{"formula": "Li₂YUF₈", "sg": "I-4", "xc": "HSE06 hybrid DFT", "calculated least direct gap [eV]": 3.20}
{"formula": "BaZrWO₆", "sg": "P-31c", "xc": "r2SCAN meta-GGA", "calculated least direct gap [eV]": 3.84, "calculated band gap with spin-orbit coupling [eV]": 3.76}
{"formula": "Li₂ThGeSe₄", "sg": "P2/m", "xc": "r2SCAN meta-GGA", "calculated least direct gap [eV]": 1.61, "calculated band gap with spin-orbit coupling [eV]": 1.32}
{"formula": "C₁₀H₆F₄I₂N₂S", "sg": "P-1", "xc": "r2SCAN+rVV10", "calculated least direct gap [eV]": 2.42, "calculated band gap with spin-orbit coupling [eV]": 2.44}
{"formula": "Bi₂ZnPtO₆", "sg": "P2₁/c", "xc": "HSE06 hybrid DFT", "calculated least direct gap [eV]": 2.45, "calculated band gap with spin-orbit coupling [eV]": 2.36, "calculated least direct gap with spin-orbit coupling [eV]": 2.40}
{"formula": "RbCdVF6", "sg": "Imma", "xc": "HSE06 hybrid DFT", "calculated least direct gap [eV]": 3.63}
{"formula": "Rb₃Mn₂Cl₂F₅", "sg": "I4/mmm", "xc": "HSE06 hybrid DFT", "calculated least direct gap [eV]": 5.72}
{"formula": "CaSc2MoO6", "sg": "P1", "xc": "HSE06 hybrid DFT", "calculated least direct gap [eV]": 2.03}
{"formula": "HgV4Cl8", "sg": "C2/m", "xc": "HSE06 hybrid DFT", "calculated least direct gap [eV]": 3.26, "calculated band gap with spin-orbit coupling [eV]": 3.22}
{"formula": "Ba2PaO4", "sg": "Pbam", "xc": "HSE06 hybrid DFT", "calculated least direct gap [eV]": 0.34}
{"formula": "ZnInGeAs3", "sg": "Cm", "xc": "GW (G0W0@HSE06)", "calculated least direct gap [eV]": 0.42, "quasiparticle weight at valence top": 0.75, "quasiparticle weight at conduction bottom": 0.76}
{"formula": "LiMn(PO₄)₂", "sg": "P-1", "xc": "r2SCAN+U", "calculated least direct gap [eV]": 1.18}
{"formula": "CuFe₃(PO₄)₄", "sg": "Pm", "xc": "HSE06 hybrid DFT", "calculated least direct gap [eV]": 1.40}
{"formula": "Nd₃O₃(PO₄)", "sg": "C2/m", "xc": "HSE06 hybrid DFT", "remark": "4f levels left out", "calculated least direct gap [eV]": 5.63}
{"formula": "AsS₂", "sg": "P2₁", "xc": "GW (G0W0@r2SCAN)", "calculated least direct gap [eV]": 2.36, "quasiparticle weight at valence top": 0.75, "quasiparticle weight at conduction bottom": 0.77, "calculated band gap with spin-orbit coupling [eV]": 2.36, "calculated least direct gap with spin-orbit coupling [eV]": 2.36}
{"formula": "K₅MnCl₈", "sg": "Cmmm", "xc": "HSE06 hybrid DFT", "calculated least direct gap [eV]": 2.02}
{"formula": "Cs₂RbCa₂Cl₇", "sg": "I4/mmm", "xc": "HSE06 hybrid DFT", "calculated least direct gap [eV]": 6.67, "calculated band gap with spin-orbit coupling [eV]": 6.48}
{"formula": "C₁₇H₁₈FeO", "sg": "P1", "xc": "HSE06 hybrid DFT", "calculated least direct gap [eV]": 3.39, "calculated band gap with spin-orbit coupling [eV]": 3.35}
{"formula": "potassium dithionate", "sg": "P321", "xc": "r2SCAN meta-GGA", "calculated least direct gap [eV]": 6.01}
{"formula": "BaSbO(BO3)", "sg": "Pnma", "xc": "HSE06 hybrid DFT", "calculated least direct gap [eV]": 4.99, "calculated band gap with spin-orbit coupling [eV]": 4.82, "calculated least direct gap with spin-orbit coupling [eV]": 4.97}
{"formula": "PtSn₃S₈", "sg": "R-3m", "xc": "GW (G0W0@r2SCAN)", "calculated least direct gap [eV]": 2.18, "quasiparticle weight at valence top": 0.76, "quasiparticle weight at conduction bottom": 0.77, "calculated band gap with spin-orbit coupling [eV]": 2.11, "calculated least direct gap with spin-orbit coupling [eV]": 2.15}
{"formula": "NaSrYCl₆", "sg": "P-31c", "xc": "HSE06 hybrid DFT", "calculated least direct gap [eV]": 6.39, "calculated band gap with spin-orbit coupling [eV]": 6.25}
{"formula": "TlBr2", "sg": "Pnna", "xc": "HSE06 hybrid DFT", "calculated least direct gap [eV]": 2.32, "calculated band gap with spin-orbit coupling [eV]": 2.30, "calculated least direct gap with spin-orbit coupling [eV]": 2.30}
{"formula": "Cs₂HgTe", "sg": "Fm-3m", "xc": "HSE06 hybrid DFT", "calculated least direct gap [eV]": 2.68, "calculated band gap with spin-orbit coupling [eV]": 2.21, "calculated least direct gap with spin-orbit coupling [eV]": 2.38}
{"formula": "ZnNi₂O₄", "sg": "I4₁/a", "xc": "HSE06 hybrid DFT", "calculated least direct gap [eV]": 2.13}
{"formula": "MnTiMoO₆", "sg": "P4₂nm", "xc": "HSE06 hybrid DFT", "calculated least direct gap [eV]": 1.40}
{"formula": "MgSb₂Se₄", "sg": "C2/m", "xc": "r2SCAN+rVV10", "calculated least direct gap [eV]": 0.81, "calculated band gap with spin-orbit coupling [eV]": 0.63}
{"formula": "MgHgSe₂", "sg": "Pmn2₁", "xc": "HSE06 hybrid DFT", "calculated least direct gap [eV]": 1.32, "calculated band gap with spin-orbit coupling [eV]": 1.26, "calculated least direct gap with spin-orbit coupling [eV]": 1.26}
{"formula": "CsBiMgBr₆", "sg": "P312", "xc": "r2SCAN+rVV10", "calculated least direct gap [eV]": 3.96, "calculated band gap with spin-orbit coupling [eV]": 2.78}
{"formula": "RbAg(SO₄)₂", "sg": "P-1", "xc": "HSE06 hybrid DFT", "calculated least direct gap [eV]": 2.24, "calculated band gap with spin-orbit coupling [eV]": 2.10}
{"formula": "Ba3MgU2O9", "sg": "P-3m1", "xc": "HSE06 hybrid DFT", "calculated least direct gap [eV]": 3.81}
{"formula": "pyrochlore scandium pyrosilicate", "xc": "HSE06 hybrid DFT", "calculated least direct gap [eV]": 5.75, "calculated band gap with spin-orbit coupling [eV]": 5.68}